| Compound | Symmetry | System | Functional | Remark | Result |
|---|---|---|---|---|---|
| PbMgSSe | C2/m | - | hybrid DFT (HSE06) | - | calculated minimum direct energy gap 2.645 eV |
| Rb4AlGa3Si2Ge2 | Imm2 | ε = +2.4% along [001], all other strain components zero | r²SCAN50 | doubtful: the k-mesh, or the interpolation on it, may be too coarse | calculated minimum direct energy gap 2.380 eV |
| B6NP5 | Pmm2 | - | GW (G0W0@r²SCAN) | - | calculated minimum direct energy gap 1.810 eV |
| BaCaAs2 | P-6m2 | ε = +2% along [1-100], all other strain components zero | hybrid DFT (HSE06) | - | calculated minimum direct energy gap 1.130 eV; elastic strain energy 2.931 meV atom⁻¹; tension-positive uniaxial stress 1.476 GPa |
| Ag2ZnTiS3Te | Cm | - | hybrid DFT (HSE06) | - | calculated minimum direct energy gap 1.547 eV |
| layered perovskite Rb2MgF4 | - | ε = +3% along [100], all other strain components zero | DFT-PBEsol | - | calculated minimum direct energy gap 6.397 eV |
| In2AlN3 | P3m1 | at 15 GPa | vdW-DF-cx | - | calculated minimum direct energy gap 0.574 eV |
| Al3BP3As | Pmm2 | biaxially strained by +1% in the (001) plane | hybrid DFT (HSE06) | - | calculated minimum direct energy gap 1.494 eV |